r²SCAN gives ZnSnAsP (space group R3m) (at 300 K) a frequency below which heat is carried (50%) of 45 cm-1 and a frequency below which heat is carried (90%) of 88 cm-1.
r²SCAN+rVV10 gives MgBi2Te4 (space group R-3m) (remark: without LO-TO splitting) a highest zone-center phonon frequency of 219 cm-1.